Calculated properties

[a mean-field microkinetic model on r2SCAN+rVV10//rev-vdW-DF2 (worse than guessing on published processes)] Ir(C₂H₄)₂(acac)/HI thermal ALD of Ir on Ir(111) with an additional H₂ pulse at the end of each cycle, doses: 10 Pa for 2 s then 100 Pa for 10 s then 100 Pa for 10 s, with 5 s purges, acac: acetylacetonate (remark: this model missed its lab check; the model has no sink for the precursor's carbon, so any that stays limits growth; no growth of Ir, with solid C favoured; that may be false, as this functional puts deposition too far uphill; not yet steady): net GPC (Ir, 100 °C) = 0.011 atoms/nm²
[a mean-field microkinetic model on r2SCAN+rVV10//rev-vdW-DF2 (worse than guessing on published processes)] thermal ALD of IrSi on Si-terminated IrSi(011) (axes b < a < c) from IrCl3, then SiH3CH3, doses: 10 Pa for 2 s then 100 Pa for 10 s, with 5 s purges (remark: this model missed its lab check; growth from the precursor alone may be false; some by-products' volatility is assumed; saturation is unsure, as dense layers rebuild the surface; unlimited, CVD-like growth from an endless supply of gas, with solid C favoured): net GPC (Ir, 400 °C) = 1200 atoms/nm², net GPC (Si, 400 °C) = 1600 atoms/nm²